Simulation summary

Q: What does HISS give for the oxygen vacancy after NH addition in the near-interface region of an all-amorphous SiO2-on-InGaZnO4 stack (model #2) (6.6 Å into the amorphous InGaZnO4 from interface 1) (remark: one site in one model; the passivant doesn't stay bonded at the defect; the same calculation in HSE06 missed its lab check)?
A: The (+1/0) charge transition level above the VBM of amorphous InGaZnO4 is 1.32 eV.